DFT results

the reaction SiHCl3* → SiCl3* + H* on Si-terminated tetragonal MoSi2(112) precovered with 5.6 I per nm² (1.24 nm² cell) was studied in RPBE//rev-vdW-DF2 (remark: the barrier may be too high, as the path starts above the reactants' lowest state; the surface itself rearranges; the layer rearranges into a higher form than its reference, and a lower one may exist; the search may have missed a lower arrangement of the layer), where its E$_{TS}$ − E(gas-phase reactant) equals 3.71 eV and its transition-state energy relative to that on the clean surface, both referenced to the gas phase equals 2.81 eV.

one H$_{2}$S molecule on free-standing monolayer 1H-MoS$_{2}$, vacancy of one Mo plus all six S neighbours (dissociated, chemisorbed) was studied in HSE06-D3(BJ) on r2SCAN+rVV10 geometries (remark: one such state, which may not be the lowest), where its net magnetic moment equals 2 μB, its largest antiparallel local magnetic moment (magnitude, within the PAW sphere) equals 0.59 μB, its maximum atomic magnetic moment, absolute value integrated over the PAW sphere equals 0.86 μB and its calculated band gap at Γ for a periodic sheet of 74 atoms equals 0.96 eV.

Al(CH$_{3}$)$_{2}$I on the (001) face of Al/Cu-terminated η2-CuAl in the b < c < a setting was studied in detailed balance with unit sticking on RPBE//rev-vdW-DF2 (remark: the same calculation in rev-vdW-DF2 missed its lab check on binding energies), where its lg(k$_{des}$/s⁻¹) at T = 200 °C equals 10.7, its lg(k$_{des}$/s⁻¹) at T = 300 °C equals 12.0 and its lg(k$_{des}$/s⁻¹) at T = 400 °C equals 12.8.

Within transition-state theory on RPBE//r2SCAN+rVV10, the reaction N2H4 → NHNH2* + H* (dissociative adsorption) on bare Re(0001) (1.05 nm² cell) (remark: r2SCAN+rVV10 missed its lab check on barriers) is found to have a log10 k (s⁻¹) for barrier crossing from the adsorbed state, 100 °C of 4.4, a log10 k (s⁻¹) for barrier crossing from the adsorbed state, 200 °C of 6.3, a log10 k (s⁻¹) for barrier crossing from the adsorbed state, 300 °C of 7.5 and a log10 k (s⁻¹) for barrier crossing from the adsorbed state, 400 °C of 8.4.

Within r2SCAN on HSE06 geometries, Cu on Zn's site next to In on Zn's site in wurtzite ZnO [P63mc] (charge +1, spin 1/2, about C1 symmetry, nucleus: O with 4 Zn at 1.96 to 1.97 Å, 5.03 Å from the atom with the most spin) is found to have a nuclear quadrupole coupling constant of ¹⁷O of -0.47 MHz and a Voronoi spin population of the atom of 0.006 electrons.

The Mg interstitial (Mg$_{\mathrm{i}}$) in Nb$_{2}$N [P$\bar{3}$1m] was studied in optB86b-vdW on r2SCAN geometries (remark: not checked against measurements), where its solution energy of Mg relative to bulk Mg equals 6.57 eV.

the gas-phase protolysis Sc(Me-amd)Cp2 + CH3OH → Sc(Me-amd)(CH3O)Cp + CpH (Me-amd: N,N'-dimethylacetamidinate) was studied in ωB97X-D3(BJ), where its length of the newly formed Sc–O bond in the first product equals 1.88 Å, its MBO of the newly formed Sc–O bond in product 1 equals 0.88, its Hirshfeld charge q(Sc) in the first product equals 0.53 e, its length of the newly formed H–C bond in the second product equals 1.11 Å and its Mayer bond order (MBO) of the newly formed H–C bond in the second product equals 0.92.

Within HSE06 hybrid DFT, interstitial H near the interface of pseudomorphic In0.5Ga0.5As on InP(001) (3.4 Å into the InP from interface 1, bonded to 1 P at charge +1, bonded to 1 In at charge -1) (remark: one site in one model; shallow levels aren't counted; its depth differs with its charge) is found to have a q (E$_{VBM}$ ≤ E$_{F}$ ≤ E$_{CBM}$, In$_{0.5}$Ga$_{0.5}$As) of 1 e.